Calculated properties

[ωB97M-V//r2SCAN+rVV10] exposed (100) plane of delta-phase ZnCl2, reaction Zn(HCOO)2* → Zn vacancy + Zn(HCOO)2(g) at a top Zn atom (originally bonded to 4 Cl), periodic surface cell, 1.82 nm² in area (remark: not checked against measurements): energy to desorb the etch product = 2.93 eV